{"formula": "amorphous InGaZnO4 of low density (5.53 g/cm³)", "case": "O atom (bonded to 1 In, 1 Ga and 2 Zn at 1.90 to 2.32 Å), defect-free, quenched sample 1", "xc": "HSE06 on r²SCAN geometries", "remark": "such values missed their lab check; a learned potential made the glass; the sign means little, as η is near 1", "quadrupole coupling C_Q of ¹⁷O [MHz]": -1.02}